Simulation summary

At the r²SCAN+rVV10 level, an isolated slab with 6 metal-atom layers built from bulk ferroelectric Pca21 ZrO2 in the (001) orientation (1 Sn_Zr per 1×2 surface cell (53 Å²) in cation layer 1 from the P+ surface, 2 × (OH⁻ on P+, H⁺ on P−) adsorbed per cell, polar axis ∥ [001]) (remark: not checked against measurements) shows a mean effective co-ordination number of tin of 4.9, a mean distance from Sn to its bonded neighbours of 2.023 angstrom, a mean Sn Bader charge of 2.44 e and an average change in bond vectors far from the dopants of 0.00 angstrom.